First-principles data

HSE06 run on α-Al2O3, nitrogen-yttrium pair (N_O–Y_Al), in its lowest form at each charge (remark: not checked against measurements) finished: relaxation volume in charge state +1 with the Fermi level at the valence band maximum = 15.6 Å^3, relaxation volume for q = +1, EF at the CBM = 23.8 Å^3, strain derivative of the defect formation energy, dE_f/dε, for biaxial tension in the (001) plane, q = +1, EF at the VBM = -320 meV/%, minimum ∂E_form/∂ε over orientations, uniaxial tension along [100] with lateral relaxation, charge state +1, Fermi level at Ev = -182 meV/%, maximum strain derivative of the defect formation energy over orientations, uniaxial tension along [100], charge state +1, Fermi level at the VBM = -76 meV/%
DD-r²SCAN run on wurtzite GaN, calcium-lithium pair (Ca_Ga–Li_i), in its lowest form at each charge (remark: not checked against measurements) finished: relaxation volume in charge state +1 with the Fermi level at the valence band maximum = 14.5 Å^3, relaxation volume for q = +1, EF at the CBM = 20.5 Å^3, strain derivative of the defect formation energy, dE_f/dε, for biaxial tension in the (001) plane, q = +1, EF at the VBM = -371 meV/%, minimum ∂E_form/∂ε over orientations, uniaxial tension along [100] with lateral relaxation, charge state +1, Fermi level at Ev = -136 meV/%, maximum strain derivative of the defect formation energy over orientations, uniaxial tension along [100], charge state +1, Fermi level at the VBM = -103 meV/%